Simulation summary

Crystal, Symmetry, Theory, Volume [Å³ per atom]
ordered Ta0.2Nb0.8C, P-6m2, PET-OMat-S (machine-learned potential), 11.7